Calculated properties

1. bulk LaCl3 crystal in P63/m, etch reaction LaCl3(s) + 2 CH3OH(g) → LaCl(OCH3)2(g) + 2 HCl(g): rev-vdW-DF2//r2SCAN+rVV10 (remark: only r2SCAN+rVV10 has a lab check's verdict) overall reaction energy per atom removed 4.04 eV
2. m-HfO2(-111) fluorinated to 18.3 F per nm², reaction Hf* + 4 F* + 4 Sn(acac)2(g) → Hf vacancy + Hf(acac)4(g) + 4 SnF(acac)(g) at a top Hf atom (originally bonded to 6 F; already out on the surface, 6.3 Å from its lattice site), in a rebuilt form of the surface, 1.31 nm² cell: HSE06-D3(BJ)//r2SCAN+rVV10 (remark: r2SCAN+rVV10 missed its lab check on which materials etch; the surface has many rebuilt forms, and lower ones may exist; the surface is metastable, as it has a lower form) overall reaction energy per atom removed 1.60 eV
3. fluorinated α-Al2O3(0001), with 15.3 F per nm², reaction Al* + 3 F* + 2 iPrOH(g) → Al vacancy + AlF(OiPr)2(g) + 2 HF(g) at a top Al atom (originally bonded to 3 O and 3 F), 1.37 nm² cell: HSE06-D3(BJ)//r2SCAN+rVV10 (remark: r2SCAN+rVV10 missed its lab check on which materials etch) overall reaction energy per atom removed 5.49 eV
4. GaF3(01-12) (5-fold-coordinated site), reaction Ga* + 3 F* + 2 SiBr4(g) → Ga vacancy + GaFBr2(g) + 2 SiFBr3(g) at a top Ga atom (originally bonded to 5 F), 2.01 nm² cell: rev-vdW-DF2//r2SCAN+rVV10 (remark: r2SCAN+rVV10 missed its lab check on which materials etch) overall reaction energy per atom removed 1.71 eV
5. fluorinated monoclinic HfO2(-111), with 18.3 F per nm², reaction Hf* + 4 F* + en(g) → Hf vacancy + HfF4(en)(g) (en = ethylenediamine) at a top Hf atom (originally bonded to 6 F; already out on the surface, 6.3 Å from its lattice site), in a rebuilt form of the surface, 1.31 nm² cell: r2SCAN+rVV10 (remark: not checked against measurements; the surface has many rebuilt forms, and lower ones may exist; the surface is metastable, as it has a lower form) overall reaction energy per atom removed 0.56 eV
6. α-AlF3(01-12) carrying one AlF3 adspecies, reaction Al* + 3 F* + 3 Hdmae(g) → Al(dmae)3(g) + 3 HF(g) (dmae = 2-dimethylaminoethoxide) at the added Al atom (originally bonded to 5 F), 1.92 nm² cell: rev-vdW-DF2//r2SCAN+rVV10 (remark: r2SCAN+rVV10 missed its lab check on which materials etch) overall reaction energy per atom removed 2.77 eV
7. HfF4(100), reaction Hf* + 4 F* + 2 Hdmae(g) → Hf vacancy + HfF2(dmae)2(g) + 2 HF(g) (dmae = 2-dimethylaminoethoxide) at a top Hf atom (originally bonded to 6 F), 1.52 nm² cell: HSE06-D3(BJ)//r2SCAN+rVV10 (remark: r2SCAN+rVV10 missed its lab check on which materials etch) overall reaction energy per atom removed 2.95 eV
8. (001) CuCl2, reaction Cu* + 2 Cl* + iPrOH(g) → Cu vacancy + CuCl(OiPr)(g) + HCl(g) at a top Cu atom (originally bonded to 4 Cl), 1.67 nm² cell: HSE06-D3(BJ)//r2SCAN+rVV10 (remark: r2SCAN+rVV10 missed its lab check on which materials etch; a lower magnetic state may exist; its electronic state is in doubt) overall reaction energy per atom removed 4.31 eV
9. (110) CuCl, reaction Cu* + Cl* + PEt3(g) → Cu vacancy + CuCl(PEt3)(g) at a top Cu atom (originally bonded to 3 Cl), 1.60 nm² cell: r2SCAN+rVV10 (remark: not checked against measurements; the whole slab distorted, so it may not be the real surface) overall reaction energy per atom removed 0.27 eV